Relaxed structures from a DFT study of these cases:
- HfCl4 adsorbed on a full inhibitor layer of (3-aminopropyl)triethoxysilane (bound by APTES → SiC7H18NO2* + C2H5O*; 1.3 per nm²) on bare W(110)
- the reaction HfCl4 → HfCl3* + Cl* at a full inhibitor layer of (3-aminopropyl)triethoxysilane (bound by APTES → SiC7H18NO2* + C2H5O*; 1.3 per nm²) on bare W(110)
- the reaction [C2H5O]* + HfCl4 → Cl* + [C2H5O]HfCl3 at a full inhibitor layer of (3-aminopropyl)triethoxysilane (bound by APTES → SiC7H18NO2* + C2H5O*; 1.3 per nm²) on bare W(110)
- HfCl4 adsorbed on a full inhibitor layer of (3-aminopropyl)triethoxysilane (bound by APTES → SiC7H18NO2* + C2H5O*; 1.3 per nm²), less one molecule per cell, on bare W(110)
- the reaction HfCl4 → HfCl3* + Cl* at a full inhibitor layer of (3-aminopropyl)triethoxysilane (bound by APTES → SiC7H18NO2* + C2H5O*; 1.3 per nm²), less one molecule per cell, on bare W(110)

They can include metastable forms and reference structures, such as a clean host or a free molecule. Learned potentials proposed many of the starting structures, and made any amorphous part.

A slab (C9H23NO3SiW84), relaxed in r2SCAN+rVV10 with the first 42 atoms held:
121
Lattice="12.9382 0 0 -5.9863 11.47 0 0 0 25" pbc="T T F"
W 3.862 0.273 6
W 11.586 0.819 6
W 6.373 1.365 6
W 1.159 1.912 6
W 8.883 2.458 6
W 3.669 3.004 6
W -1.545 3.55 6
W 6.179 4.096 6
W 0.965 4.643 6
W 8.69 5.189 6
W 3.476 5.735 6
W -1.738 6.281 6
W 5.986 6.827 6
W 0.772 7.374 6
W 8.497 7.92 6
W 3.283 8.466 6
W -1.931 9.012 6
W 5.793 9.558 6
W 0.579 10.104 6
W -4.635 10.651 6
W 3.09 11.197 6
W 0 0 8.235
W 7.724 0.546 8.235
W 2.51 1.092 8.235
W 10.235 1.639 8.235
W 5.021 2.185 8.235
W -0.193 2.731 8.235
W 7.531 3.277 8.235
W 2.317 3.823 8.235
W 10.042 4.37 8.235
W 4.828 4.916 8.235
W -0.386 5.462 8.235
W 7.338 6.008 8.235
W 2.124 6.554 8.235
W -3.09 7.101 8.235
W 4.635 7.647 8.235
W -0.579 8.193 8.235
W 7.145 8.739 8.235
W 1.931 9.285 8.235
W -3.283 9.832 8.235
W 4.441 10.378 8.235
W -0.772 10.924 8.235
W 3.861 0.279 10.467
W 11.578 0.83 10.481
W 6.371 1.362 10.465
W 1.154 1.905 10.474
W 8.882 2.464 10.479
W 3.67 3.003 10.468
W -1.536 3.553 10.467
W 6.181 4.096 10.477
W 0.96 4.631 10.475
W 8.691 5.189 10.486
W 3.475 5.733 10.462
W -1.739 6.283 10.472
W 5.991 6.846 10.466
W 0.777 7.371 10.467
W 8.494 7.919 10.467
W 3.292 8.479 10.477
W -1.927 9.016 10.472
W 5.798 9.571 10.488
W 0.579 10.101 10.471
W -4.631 10.638 10.468
W 3.09 11.195 10.466
W 7.719 0.555 12.631
W 2.514 1.1 12.632
W 10.23 1.646 12.593
W 5.03 2.195 12.643
W 2.326 3.828 12.61
W 4.819 4.906 12.626
W -0.415 5.491 12.611
W 7.355 6.017 12.649
W 2.114 6.559 12.646
W -3.037 7.158 12.622
W 4.626 7.607 12.584
W 1.927 9.279 12.622
W -3.264 9.848 12.613
W -0.756 10.933 12.638
W 0.028 0.007 12.661
W 7.489 3.217 12.655
W 10.049 4.421 12.666
W -0.561 8.204 12.65
W 7.16 8.69 12.742
W -0.205 2.727 12.771
W 4.419 10.37 12.753
O 8.292 4.564 14.071
Si 6.429 10.45 14.869
N -0.165 3.148 15.05
O 6.961 8.807 14.96
O 4.72 10.276 14.956
H -0.787 3.954 15.105
H 0.761 3.495 15.292
H 6.74 6.826 15.32
H 1.273 1.187 15.5
C 8.176 4.606 15.511
H 8.506 0.168 15.611
H 11.518 1.574 15.564
H 5.301 7.767 15.643
H 7.106 4.564 15.738
H 3.128 9.212 15.665
H 8.536 2.51 15.798
H 8.579 5.575 15.824
C 6.392 7.76 15.764
H 9.982 3.521 15.899
C -0.583 2.11 16.021
C 3.81 9.984 16.037
C 8.921 3.467 16.15
C 0.565 1.159 16.336
C 3.063 11.22 16.463
C 7.034 11.192 16.512
H -5.075 10.561 16.845
H 9.73 0.51 16.853
H -0.952 2.582 16.94
H 4.392 9.565 16.864
H 1.104 1.508 17.223
H 8.814 3.519 17.236
C 6.818 7.862 17.209
H 2.338 10.967 17.24
H 7.907 7.87 17.286
H 6.259 11.136 17.288
H 6.434 8.759 17.696
H 6.438 6.994 17.754

A slab (C9Cl4H23HfNO3SiW84), relaxed in r2SCAN+rVV10 with the first 42 atoms held:
126
Lattice="12.9382 0 0 -5.9863 11.47 0 0 0 25" pbc="T T F"
W 3.862 0.273 6
W 11.586 0.819 6
W 6.373 1.365 6
W 1.159 1.912 6
W 8.883 2.458 6
W 3.669 3.004 6
W -1.545 3.55 6
W 6.179 4.096 6
W 0.965 4.643 6
W 8.69 5.189 6
W 3.476 5.735 6
W -1.738 6.281 6
W 5.986 6.827 6
W 0.772 7.374 6
W 8.497 7.92 6
W 3.283 8.466 6
W -1.931 9.012 6
W 5.793 9.558 6
W 0.579 10.104 6
W -4.635 10.651 6
W 3.09 11.197 6
W 0 0 8.235
W 7.724 0.546 8.235
W 2.51 1.092 8.235
W 10.235 1.639 8.235
W 5.021 2.185 8.235
W -0.193 2.731 8.235
W 7.531 3.277 8.235
W 2.317 3.823 8.235
W 10.042 4.37 8.235
W 4.828 4.916 8.235
W -0.386 5.462 8.235
W 7.338 6.008 8.235
W 2.124 6.554 8.235
W -3.09 7.101 8.235
W 4.635 7.647 8.235
W -0.579 8.193 8.235
W 7.145 8.739 8.235
W 1.931 9.285 8.235
W -3.283 9.832 8.235
W 4.441 10.378 8.235
W -0.772 10.924 8.235
W -4.645 10.642 10.445
W 3.865 0.286 10.468
W 11.576 0.833 10.483
W 6.37 1.36 10.474
W 1.155 1.901 10.472
W 8.88 2.461 10.476
W 3.669 3.009 10.467
W -1.539 3.553 10.463
W 6.175 4.096 10.481
W 0.957 4.626 10.47
W 8.698 5.202 10.496
W 3.473 5.735 10.468
W -1.734 6.291 10.484
W 5.991 6.85 10.47
W 0.779 7.365 10.457
W 8.496 7.914 10.482
W 3.295 8.482 10.474
W -1.928 9 10.469
W 5.8 9.571 10.484
W 0.578 10.101 10.474
W 3.092 11.2 10.463
W 7.721 0.581 12.645
W 2.497 1.097 12.624
W 10.22 1.658 12.593
W 7.521 3.263 12.628
W 2.332 3.808 12.609
W 4.824 4.905 12.639
W -0.397 5.452 12.583
W 2.144 6.526 12.608
W 4.639 7.615 12.586
W 1.969 9.279 12.587
W -3.297 9.866 12.608
W 0.013 0.001 12.661
W 5.033 2.231 12.684
W 10.05 4.415 12.652
W 7.335 6.022 12.657
W -0.503 8.184 12.713
W 7.146 8.696 12.743
W 4.422 10.381 12.746
W -0.827 10.88 12.662
W -0.204 2.728 12.77
W -3.034 7.188 12.774
O 8.261 4.557 14.1
Cl 5.955 0.732 14.62
O 4.673 10.242 14.936
Si 6.381 10.444 14.879
N -0.174 3.17 15.041
O 6.94 8.812 14.971
Hf -2.079 9.198 15.011
H -0.783 3.984 15.095
H 0.755 3.495 15.303
Cl 0.13 8.214 15.274
H 6.798 6.834 15.372
Cl -3.173 7.036 15.364
H 1.219 1.163 15.54
H 11.473 1.615 15.522
H 7.022 3.722 15.524
C 7.97 4.27 15.5
H 8.551 0.216 15.645
H 9.259 2.557 15.594
H 5.296 7.707 15.592
H 3.038 9.214 15.594
C 6.379 7.758 15.774
C -0.633 2.138 16.002
H 7.832 5.229 16.001
C 3.748 9.941 16.002
C 9.094 3.495 16.129
H 10.014 4.086 16.11
C 0.483 1.165 16.353
C 3.05 11.185 16.485
C 6.9 11.216 16.531
H 4.307 9.459 16.809
H 9.737 0.411 16.949
H -1.023 2.618 16.907
H -5.257 10.58 16.95
Cl -2.579 10.615 16.855
H 8.849 3.268 17.169
C 6.712 7.913 17.239
H 2.283 10.92 17.216
H 6.063 11.208 17.241
H 1.008 1.501 17.252
H 7.791 7.994 17.378
H 6.241 8.789 17.686
H 6.356 7.031 17.776
